DFT results

revPBE run on L11 PtPd, (112̄0) surface plane, 6.9 Å slab finished: work function = 4.7 eV
r2SCAN+D3(BJ) run on PtPdTe₂S₂ (Pm), Cl at the S position (next to 2 Pd and 1 Pt), substitution level 1/8 finished: density of states within about 0.4 eV of the Fermi level = 0.349 states/eV per atom
DFT (PBEsol) run on Co₂NiSi₆ (I4/mmm) finished: volume = 13 Å³/atom
DFT (PBE) run on LiCoF₄ (P2₁/c), (010) surface plane, 9.6 Å slab (remark: not the ground state) finished: mean distance to the nearest neighbour = 1.880 Å, distance between the film's outermost nuclei = 9.238 Å, shortest distance between two atoms = 1.796 Å
HSEsol run on AuPS₄ (I4̄), (100) surface plane, 16.4 Å slab finished: calculated smallest direct gap = 0.857 eV
HSE06@PBE run on GaN, (10-10) film, ~8 Å thick, outermost Ga replaced by In finished: calculated band gap = 1.3 eV
HSE03 run on In₂GaAlSb₄ (Cm) (remark: doubtful: it includes the strain energy of another functional's geometry) finished: energy of mixing from Ga3AlSb4 and In3AlSb4 in the Cm structure = 4.049 meV/atom
DFT (PBE) run on ordered Cd₀.₆Hg₀.₄Te (Cm), Bi at the Cd position (site 3 of 3), substitution level 1/9 (remark: doubtful) finished: substitution energy = 1.6 eV
DFT (PBEsol) run on C54 TiSi2 (Fddd), (001) surface, 8.5 Å film finished: work function = 3.8 eV; vs experimental value: TiSi2 (Fddd): work function 3.95 eV
DFT (PBE) run on Ru₂IrCo (I4/mmm), (100) surface plane, 3.7 Å slab finished: density of states within about 0.2 eV of the Fermi level = 2.030 states/eV per atom
PBEsol+D3 run on Mg₃SSe₂ (P3̄m1), Al at the Mg position (next to 6 Se), with 16.7% aluminum (remark: doubtful) finished: net spin moment of the cell = 0.041 μB, largest spin moment on one atom = 0.018 μB
MACE-MPA-0 (machine-learned potential) run on WVO₄ (Cmmm) (remark: doubtful: it relaxed to a cell whose proportions differ from the given one's by over 8%; without LO-TO splitting) finished: highest zone-center phonon frequency = 787 cm-1
r2SCAN meta-GGA run on Y2Sc2AlInN6 (Cm) finished: mean electron effective mass = 0.38 m_e
DFT (PBEsol) run on PtPd₃Ge₂Si₂ (Pm) finished: density of states within about 0.4 eV of the Fermi level = 0.269 states/eV per atom
DFT (PBE) run on WPdSi (Pnma) finished: formation energy = -0.2 eV/atom
HSE06@PBE run on CuPt-ordered Ga₀.₅Al₀.₅As, (112̄0) surface plane, 8.0 Å slab finished: calculated band gap = 1.7 eV